DFT results

(0001) face of wurtzite-structure ZnO after hydroxylation, carrying 5.6 OH bridges per nm², surface Zn atom (bonded to 3 O, and to N of the adsorbate; 1.2 Å below the adsorbate-free surface's top heavy atom) beside the adsorbed product of the step O-Ga(NMe2)2* + H2O → O-Ga(NMe2)(OH)* + HNMe2 (earlier: Ga(NMe2)3 monomer binds at O-H and loses NMe2 as HNMe2), adsorbate coverage of 0.92 per nm²
functional: r2SCAN ΔSCF on r2SCAN+rVV10 geometries
remark: its lab check passed, but had no case like this; the slab has an unscreened polarization field; the slab's own field lowers the top's lines by roughly 0.2 eV against the substrate's; its calibration, in a metal, may not carry over; the product may have lower forms
Zn 2p3/2 core ionization energy (relative to the vacuum level of the surface with no adsorbate, calibrated using one experimental peak): 1024.30 eV

bare zinc-blende ZnS(110), surface Zn atom (bonded to 2 S, and to O of the adsorbate; 0.4 Å below the adsorbate-free surface's top heavy atom; one of 2 alike) beside reacted O3 (split into 3 × O (on S and Zn)), adsorbate coverage of 0.82 per nm²
functional: r2SCAN ΔSCF on r2SCAN+rVV10 geometries
remark: its lab check passed, but had no case like this; its calibration, in a metal, may not carry over; other products may be lower
Zn 2p3/2 core ionization energy (relative to the vacuum level of the surface with no adsorbate, calibrated using one experimental peak): 1027.39 eV